First-principles data

Co2NiRuSi8 (P4/mmm, No. 123), +2% (001) biaxial strain | r2SCAN (remark: doubtful) | energy relative to the unstrained cell 3.962 meV/atom
BiCdPSi (I212121, No. 24), under uniaxial strain of +1.2% in the [010] direction | r2SCAN+D4 | energy relative to the unstrained cell 0.617 meV/atom | uniaxial stress, positive in tension 0.626 GPa
PbSn2Ta9 (C2/m, No. 12), -3.6% biaxial strain parallel to (100), zero out-of-plane strain | PET-OMAD-S (machine-learned potential) | energy relative to the unstrained cell 68.44 meV/atom | mean in-plane stress, positive in tension -18.09 GPa
Cs2F4Sr (I4/mmm, No. 139), +1% biaxial strain parallel to (001), zero out-of-plane strain | BLYP | energy relative to the unstrained cell 0.983 meV/atom | mean in-plane stress, positive in tension 0.617 GPa
6H-CSi, -0.5% (10-10) biaxial strain | PBEsol | energy relative to the unstrained cell 0.891 meV/atom | mean in-plane stress, positive in tension -2.783 GPa
AsGa3P2 (P3m1, No. 156), -0.75% (0001) biaxial strain | PET-OMAD-S (machine-learned potential) | energy relative to the unstrained cell 1.241 meV/atom | mean in-plane stress, positive in tension -1.282 GPa
delafossite CuInO2, under uniaxial strain of +1.5% in the [11-20] direction | AM05 | energy relative to the unstrained cell 1.217 meV/atom | uniaxial stress, positive in tension 1.876 GPa
MgO2Zn (P3m1, No. 156), +1% (0001) biaxial strain | rigid-ion Morse (force field) | energy relative to the unstrained cell 1.014 meV/atom | mean in-plane stress, positive in tension 1.324 GPa
AlGa2Ir3 (P4/mmm, No. 123), +1.5% biaxial strain parallel to (001), zero out-of-plane strain | r2SCAN | energy relative to the unstrained cell 10.39 meV/atom | mean in-plane stress, positive in tension 7.607 GPa
AlSb (P42/mnm), -1% uniaxial strain along [110] | SCAN+rVV10 | energy relative to the unstrained cell 0.518 meV/atom | uniaxial stress, positive in tension -0.524 GPa
HfS2Se2Zr (Cm, No. 8), under uniaxial strain of +2% in the [010] direction | rVV10 | energy relative to the unstrained cell 3.313 meV/atom | uniaxial stress, positive in tension 2.148 GPa
PtCu3 (Pm-3m), +3% uniaxial strain along [110] | PET-OMAD-S (machine-learned potential) | energy relative to the unstrained cell 4.790 meV/atom | uniaxial stress, positive in tension 3.787 GPa
beta-Ga2O3 (C2/m, No. 12), +3% (010) biaxial strain | r2SCAN | energy relative to the unstrained cell 21.30 meV/atom | mean in-plane stress, positive in tension 10.44 GPa
AgMgRbTe2 (I-4m2, No. 119), under uniaxial strain of -1% in the [001] direction | SCAN | energy relative to the unstrained cell 0.369 meV/atom | uniaxial stress, positive in tension -0.324 GPa
AlBN2 (Pm), +2% uniaxial strain along [100] | rVV10 | energy relative to the unstrained cell 2.604 meV/atom | uniaxial stress, positive in tension 4.162 GPa
Ge5Si3 (Cm, No. 8), -1% (010) biaxial strain | GFN1-xTB (tight binding) | energy relative to the unstrained cell 2.106 meV/atom | mean in-plane stress, positive in tension -1.450 GPa
Ge7Si4Sn (P1, No. 1), +1.6% (001) biaxial strain | PBEsol | energy relative to the unstrained cell 5.859 meV/atom | mean in-plane stress, positive in tension 2.481 GPa
CsO2Tl (R-3m, No. 166), -1.5% (0001) biaxial strain | LDA | energy relative to the unstrained cell 4.791 meV/atom | mean in-plane stress, positive in tension -3.033 GPa
Li2Zn2AsP (Cm), +2.4% uniaxial strain along [100] | SevenNet-l3i5 (machine-learned potential) | energy relative to the unstrained cell 2.467 meV/atom | uniaxial stress, positive in tension 2.043 GPa
HfN3TiV (P3m1, No. 156), +0.8% (0001) biaxial strain | PET-OMat-S (machine-learned potential) | energy relative to the unstrained cell 1.527 meV/atom | mean in-plane stress, positive in tension 3.065 GPa
LaLuO6Y2 (Pm, No. 6), under uniaxial strain of -1% in the [100] direction | r2SCAN | energy relative to the unstrained cell 0.540 meV/atom | uniaxial stress, positive in tension -1.228 GPa
BrF2Rb (R-3m, No. 166), -2.25% (0001) biaxial strain | PBEsol+D3(BJ) | energy relative to the unstrained cell 1.838 meV/atom | mean in-plane stress, positive in tension -0.391 GPa
2H-AlCuO2 (P63/mmc, No. 194), -2.4% (11-20) biaxial strain | r2SCAN+D3(BJ)-ATM | energy relative to the unstrained cell 19.18 meV/atom | mean in-plane stress, positive in tension -13.52 GPa
AgCu4Li5 (Cmmm, No. 65), under uniaxial strain of -1.5% in the [100] direction | MACE-MPA-0 (machine-learned potential) | energy relative to the unstrained cell 0.368 meV/atom | uniaxial stress, positive in tension -0.537 GPa
BN4PSi (R3, No. 146), +3% (10-10) biaxial strain | r2SCAN+D4 | energy relative to the unstrained cell 30.84 meV/atom | mean in-plane stress, positive in tension 13.66 GPa
Ruddlesden-Popper Fe2O6Sr3, +1.5% shear deformation between [001] and [110] | rigid-ion Morse (force field) (remark: not the ground state) | energy relative to the unstrained cell 0.419 meV/atom | shear stress 0.649 GPa
AlGaS2Se (Cm, No. 8), under uniaxial strain of +2.4% in the [010] direction | PBEsol | energy relative to the unstrained cell 3.379 meV/atom | uniaxial stress, positive in tension 2.051 GPa
FeSi-type GeRu, under uniaxial strain of -1% in the [110] direction | r2SCAN | energy relative to the unstrained cell 1.099 meV/atom | uniaxial stress, positive in tension -2.479 GPa
In5GaSe3S3 (P3m1), +2.25% biaxial strain in the (0001) plane, other dimensions held | r2SCAN+D3(BJ) | energy relative to the unstrained cell 8.651 meV/atom | mean in-plane stress, positive in tension 2.166 GPa
cubic perovskite Br3CaCs, under uniaxial strain of -0.5% in the [001] direction | CHGNet 0.3.0 (machine-learned potential) | energy relative to the unstrained cell 0.100 meV/atom | uniaxial stress, positive in tension -0.166 GPa
AuC2N3 (Cmcm, No. 63), +2.4% biaxial strain parallel to (001), zero out-of-plane strain | r2SCAN+D3(BJ) | energy relative to the unstrained cell 1.784 meV/atom | mean in-plane stress, positive in tension 0.800 GPa
pyrite-type N2Si, +2.4% biaxial strain parallel to (001), zero out-of-plane strain | MACE-MPA-0 (machine-learned potential) | energy relative to the unstrained cell 15.81 meV/atom | mean in-plane stress, positive in tension 12.87 GPa